Computed values

VO(AsO4) (space group Pnma) by r²SCAN => mh* along b 1.8 mₑ, hole eff. mass (a direction) 7.2 mₑ, hole mass parallel to the c-axis 11 mₑ
elpasolite Cs2NaTbBr6 by r2SCAN+rVV10 shifted to the HSE06 gap (remark: 4f levels left out) => long-wavelength limit of the optical refractive index n∞ 1.76, electronic dielectric constant 3.09, refractive index n (λ = 589 nm) 1.79, V-number 33, energy at which direct absorption first reaches 1 per micrometre 5.66 eV, calculated onset–gap separation (E_onset − E_gap) 0.17 eV
hexagonal Fr5 N3 Pt3 (space group P-62m) by r2SCAN+rVV10 => mean Bader charge on francium atoms 0.74 e, mean Bader charge on platinum atoms -0.12 e, mean Bader charge on nitrogen atoms -1.11 e
cubic Al1 Co4 Cu1 Se8 (space group F-43m) by r2SCAN shifted to the HSE06 gap => coefficient of direct absorption for 589 nm light 20 per μm, maximum theoretical PV efficiency for a 0.5-micrometer-thick absorber (direct absorption only) 12.9 %
Ba6Ag2Al (space group Immm) by r²SCAN => net spin moment 0.01 Bohr magnetons per atom
monoclinic Ce1 La1 Li2 Se4 (space group P2/m) by r2SCAN+rVV10 => net spin moment 0.12 Bohr magnetons per atom
orthorhombic Ir3 Mn1 (space group Cmmm), Ir-193 Moessbauer spectrometry by r²SCAN => average Mössbauer isomer shift (IS) referenced to iridium metal 0.35 mm/s
monoclinic Bi1 In3 Se6 (space group P2_1/m) by HSE => calculated band gap 1.69 eV
orthorhombic La3 Pt2 Sn7 (space group Cmmm) by r²SCAN => first-neighbor distance r(Pt–Sn) 2.60 Å, first-neighbor distance r(La–Sn) 3.33 Å
rhombohedral Li2 O7 P2 Sr1 (space group R32) by r²SCAN => abs(CQ) for Sr 36.5 MHz, highest-frequency Sr NQR line 6.09 MHz, principal EFG component Vzz at the P site 6.62 ×10²¹ V/m², (Vxx − Vyy)/Vzz at the P site 0.00
rhombohedral Cu1 S2 (space group R-3m) by r²SCAN => unscreened plasma frequency 5.20 eV, Fermi velocity vF (rms) 6.40 ×10⁵ m/s, ρ·λ 12.1 ×10⁻¹⁶ Ω m², ωp,min 4.84 eV, largest intraband plasma frequency 5.85 eV, ρλ along the most favorable axis 9.44 ×10⁻¹⁶ Ω m²
monoclinic Bi3 La6 Se2 Te1 (space group C2/m) by r2SCAN+rVV10 => principal EFG component Vzz at the Te site -3.54 ×10²¹ V/m², (Vxx − Vyy)/Vzz at the Te site 0.69, principal EFG component Vzz at the Se site -2.06 ×10²¹ V/m², (Vxx − Vyy)/Vzz at the Se site 0.51